Calculated properties

We ran DFT (r2SCAN) on a neutral N vacancy in Ta3MoN2 (space group P4mm) and found that its M_tot(with vacancy) − M_tot(pristine) is 0.00 μ_B.

When α-GaPO₄ is calculated with r2SCAN+rVV10, the formation energy is -2.3 eV/atom. Experiment gives GaPO4 (P3121) a formation enthalpy of -1413 kJ/mol (trigonal).

When In₂Ba₄Te₂Se₅ (space group P4/mbm) is calculated with hybrid DFT (HSE06), the theoretical min. direct gap is 2.71 eV and the theoretical E_gap with SO coupling is 2.49 eV.

When ordered ScSe₀.₇₅S₀.₂₅ (space group Cmmm) is calculated with r2SCAN+rVV10, the mass per unit volume is 4.77 g/cm^3, the energy relative to competing phases is 36 meV/atom, the cohesive energy E_c is 5.43 eV/atom and the N(E_F) is 0.49 per eV per atom.

We ran r2SCAN+rVV10 on Mo₃Na₂Te₃O₁₆ (space group C2) and found that its mass per unit volume is 4.94 g/cm^3, its energy relative to competing phases is 4 meV/atom and its cohesive energy E_c is 4.84 eV/atom.

When a (331̄)-oriented surface of Cd₃Se₂S (space group Cc) is calculated with DFT (r2SCAN), the surface energy is 0.4 J/m2.

We ran DFT (r2SCAN) on a (121)-oriented surface of InNiO₃ (space group Pnma) and found that its r2SCAN molecular adsorption energy of H₂ is -0.11 eV.

When Hf₇CeO₁₆ (space group P1̄) is calculated with DFT (r2SCAN), the electron polaron level below the CBM is 1.30 eV, the self-trapping energy of the electron polaron is 0.68 eV and the energy gain from electron self-localization on a metal or metalloid atom is 0.68 eV.

When Mg7FeV8O16 (space group P-1) is calculated with hybrid DFT (HSE06), the average volume per atom is 10 Å³/atom.

We ran r2SCAN+rVV10 on La10Se19 (space group P42/n) and found that its modulus of rigidity (G) is 38 GPa and its elastic modulus is 97 GPa.

We ran DFT (r2SCAN) on Ti₅B₆ (space group Cmmm) and found that its elongation of the equilibrium morphology is 1.02, its flatness of the Wulff polyhedron is 1.31, its area fraction of the dominant facet family in the Wulff shape is 53 %, its average surface energy of the equilibrium crystal shape is 2.779 J/m2, its formation energy E_f of 5 nm NPs is -0.722 eV/atom and its particle sphericity from the Wulff construction is 0.90.

We ran hybrid DFT (HSE06) on AgAlCr4Te8 (space group F-43m) and found that its theoretical min. direct gap is 0.51 eV.

We ran r2SCAN+rVV10 on GaAgI₄ (space group I4̄) and found that its average volume per atom is 38 Å³/atom.

We ran hybrid DFT (HSE06) on ordered Mg₀.₈Cd₀.₂S (space group I4̄m2) and found that its theoretical min. direct gap is 3.74 eV and its theoretical E_gap with SO coupling is 3.71 eV.

We ran DFT (r2SCAN) on Sc₅MgN₆ (space group C2/m) and found that its bulk modulus B_0 is 198 GPa.

When NbMn₇Na₃₂O₃₂ (space group P1) is calculated with r2SCAN+U (remark: the magnetic order is undecided), the magnetic moment per atom is 0.3 μB/atom.